| formula | case | functional | remark | result |
|---|---|---|---|---|
| isolated Ru adatom on W(110) with 25% Ga in the top layer | - | transition-state theory on RPBE with r2SCAN+rVV10's prefactor | not checked against measurements; the added element's arrangement is assumed; the prefactor is assumed, and may be tenfold off | exchange rate per path with a surface atom at 25 °C 0.00092 s⁻¹; exchange rate per path with a surface atom at 100 °C 1.1 s⁻¹; exchange rate per path with a surface atom at 250 °C 3300 s⁻¹; exchange rate per path with a surface atom at 400 °C 280000 s⁻¹ |
| La₂Si₂O₇ in non-crystalline form | reaction Si-O + H2O → Si-OH + H-O of one molecule with one Si-O bond, at one 1.61 Å bond picked for a low transition state, with the attacked Si bonded to 4 O, and the leaving O to 1 Si and 2 La at angles of 115° and 144° to the bond | PBE0-D3(BJ) on r2SCAN+rVV10 geometries | barely checked against measurements; a learned potential made the glass; other bonds change too; probably about 0.2 eV too low, to judge by coupled cluster on molecules; the search is unsure in glasses with a metal; the highest of 2 saddles; the attacked bond doesn't fully break | ΔE‡ (relative to the separated gas molecule and glass) 0.34 eV |
| mixed H/I-terminated Ge(111), made from the one-H-per-top-Ge-atom surface by replacing 4.8 H per nm² with I | removal of one surface atom as GeI2(g), 1.25 nm² cell | r2SCAN+rVV10 | not checked against measurements; an upper bound | minimum removal energy over the sites sampled, any ligands coming from the surface 4.31 eV |
| bare AlN(10-10) | O atom (bonded to H and C, and to Al of the surface) of intact adsorbed acetylacetone (enol), coverage 1.08 per nm² | PBEsol ΔSCF on r2SCAN+rVV10 geometries | its lab check passed, but had no case like this; at best metastable, as a reacted form is lower | O 1s core ionization energy (relative to the vacuum level of the surface with no adsorbate, calibrated using one experimental peak) 538.89 eV |
| bare Ru(0001) | butanoic acid adsorbed, 1.01 nm² cell | transition-state theory on optB88-vdW//r2SCAN+rVV10 | not checked against measurements | Arrhenius E_des for intact molecular desorption at 250 °C 1.05 eV; log10[k_des,mol (s⁻¹)] at 150 °C 4.7; log10[k_des,mol (s⁻¹)] at 250 °C 7.2; log10[k_des,mol (s⁻¹)] at 350 °C 8.8; log10[k_des,mol (s⁻¹)] at 450 °C 9.9 |
| SiH2F2 adsorbed on Si-terminated ZrSi2(021) (axes c < a < b) | - | detailed balance with unit sticking on r2SCAN+rVV10//rev-vdW-DF2 | the same calculation in rev-vdW-DF2 missed its lab check on binding energies | log10 k_des (s⁻¹) at 200 °C 12.4; log10 k_des (s⁻¹) at 300 °C 13.0; log10 k_des (s⁻¹) at 400 °C 13.3 |
| am-Ga₂O₃ | Ga atom (neighbours O at 1.88, 1.90 and 1.92 Å; H at 1.71 Å; nearest metal Ga at 3.10 Å; 1.71 Å from the defect) at an O vacancy holding one H (charge 0; as H on metal; the missing O was bonded to 3 Ga; nearest metals Ga at 1.8 Å, Ga at 1.8 Å, Ga at 1.9 Å, Ga at 3.1 Å and Ga at 3.7 Å) | r²SCAN | not checked against measurements; a learned potential made the glass; this method's Ga and In couplings were 30 to 70% too small in two measured radicals; the isotropic part lacks core polarization; this form is never the stable one in HSE06 | isotropic hyperfine coupling a_iso of gallium-69 246 MHz; ⁶⁹Ga hyperfine tensor principal component with the smallest absolute value 225 MHz; principal value of A(⁶⁹Ga) with the second-largest magnitude 229 MHz; ⁶⁹Ga hyperfine tensor eigenvalue of greatest magnitude 284 MHz |
| an adlayer of CHC on Al/Ru-terminated RuAl(110) | 1.01 nm² cell | rev-vdW-DF2 | - | φ (coverage 1.0 nm⁻²) 4.85 eV; mean atoms-in-molecules (Bader) net charge per adsorbate at 1.0 per square nanometre -1.44 e; φ (coverage 2.0 nm⁻²) 4.80 eV; mean atoms-in-molecules (Bader) net charge per adsorbate at 2.0 per square nanometre -1.45 e; φ (coverage 3.0 nm⁻²) 4.76 eV; mean atoms-in-molecules (Bader) net charge per adsorbate at 3.0 per square nanometre -1.46 e |